Crystal & System & Functional & Nearest-neighbor Cr-C distance (charge state 0) [Å] & Cr dopant offset from the lattice site at q = 0 [Å] & Nearest-neighbor Cr-C distance (charge state -1) [Å] & Cr dopant offset from the lattice site at q = -1 [Å] \\
\hline
zinc blende SiC & Cr at the Si position & DD-RSH-CAM & 1.95 & 0.00 & 2.01 & 0.03 \\